DFT results

With r²SCAN+rVV10, we obtain for Er-doped tetragonal (P42/nmc) HfO2 with Er on 18.8% of cation sites and compensating vacancies on 4.69% of O sites (unstressed, disorder represented by a single Hf26Er6O61 quasirandom cell) (remark: the tetragonal cell is distorted, and is tetragonal only on average; the cell is held, and may deform if free; nearer to cubic than to tetragonal) an effective frequency of the polar lattice vibrations of 212 cm⁻¹.
With r²SCAN+rVV10, we obtain for tetragonal (P42/nmc) HfO2 with Gd on 6.25% of the cation sites and compensating vacancies on 1.56% of the O sites (stress-free, one quasi-random Hf30Gd2O63 cell) (remark: the cell is held, and may deform if free) an effective frequency of the polar lattice vibrations of 149 cm⁻¹.
Calculations on silicon-doped tetragonal Hf0.5Zr0.5O2 (P42/nmc) with 6.25% of cation sites taken by Si and 1.56% of O sites empty without charge compensation (unstressed, disorder represented by a single Hf15Zr15Si2O63 quasirandom cell) with r²SCAN+rVV10 (remark: the tetragonal cell is distorted, and is tetragonal only on average; the cell is held, and may deform if free) yield an effective frequency of the polar lattice vibrations of 175 cm⁻¹.
Calculations on (La,Ga):Hf0.5Zr0.5O2, tetragonal P42/nmc, 6.25% La plus 6.25% Ga cation-site substitution with compensating vacancies on 3.12% of O sites (unstressed, disorder represented by a single Hf14Zr14La2Ga2O62 quasirandom cell) with r²SCAN+rVV10 (remark: the tetragonal cell is distorted, and is tetragonal only on average; the cell is held, and may deform if free) yield an effective frequency of the polar lattice vibrations of 234 cm⁻¹.
With r²SCAN+rVV10, we obtain for t-phase ZrO2 (space group P42/nmc) with 12.5 cation% Te (unstressed, disorder represented by a single Zr28Te4O64 quasirandom cell) (remark: the tetragonal cell is distorted, and is tetragonal only on average; the cell is held, and may deform if free) an effective frequency of the polar lattice vibrations of 186 cm⁻¹.
With r²SCAN+rVV10, we obtain for Sc/Ta co-doped tetragonal HfO2 (P42/nmc) with 6.25% Sc and 6.25% Ta on the cation sites (unstressed, disorder represented by a single Hf28Sc2Ta2O64 quasirandom cell) (remark: the cell is held, and may deform if free) an effective frequency of the polar lattice vibrations of 152 cm⁻¹.
Calculations on aluminum- and fluorine-doped tetragonal HfO2 (space group P42/nmc) with Al on 6.25% of the cation sites and F on 3.12% of the anion sites (unstressed, disorder represented by a single Hf30Al2O62F2 quasirandom cell) with r²SCAN+rVV10 (remark: the cell is held, and may deform if free) yield an effective frequency of the polar lattice vibrations of 159 cm⁻¹.
Calculations on t-phase HfO2 (space group P42/nmc) with 6.25 cation% Si (unstressed, disorder represented by a single Hf30Si2O64 quasirandom cell) with r²SCAN+rVV10 (remark: the tetragonal cell is distorted, and is tetragonal only on average; the cell is held, and may deform if free) yield an effective frequency of the polar lattice vibrations of 199 cm⁻¹.
Calculations on t-phase ZrO2 (space group P42/nmc) with 3.12 cation% C (unstressed, disorder represented by a single Zr31CO64 quasirandom cell) with r²SCAN+rVV10 (remark: the cell is held, and may deform if free) yield an effective frequency of the polar lattice vibrations of 217 cm⁻¹.
With r²SCAN+rVV10, we obtain for monoclinic (P21/c) Hf0.5Zr0.5O2 with La on 6.25% of the cation sites, compensating vacancies on 1.56% of the O sites and uncompensated vacancies on 1.56% of the O sites (stress-free, one quasi-random Hf15Zr15La2O62 cell) (remark: the gap is narrow, which makes responses unsure) an effective frequency of the polar lattice vibrations of 333 cm⁻¹.
With r²SCAN+rVV10, we obtain for tetragonal (P42/nmc) Hf0.5Zr0.5O2 with Si on 6.25% of the cation sites (stress-free, one quasi-random Hf15Zr15Si2O64 cell) (remark: the tetragonal cell is distorted, and is tetragonal only on average; the cell is held, and may deform if free) an effective frequency of the polar lattice vibrations of 189 cm⁻¹.
With r²SCAN+rVV10, we obtain for (Al,Ce):Hf0.5Zr0.5O2, tetragonal P42/nmc, 6.25% Al plus 3.12% Ce cation-site substitution with compensating vacancies on 1.56% of O sites (unstressed, disorder represented by a single Zr15Hf14Al2CeO63 quasirandom cell) (remark: the tetragonal cell is distorted, and is tetragonal only on average; the cell is held, and may deform if free) an effective frequency of the polar lattice vibrations of 240 cm⁻¹.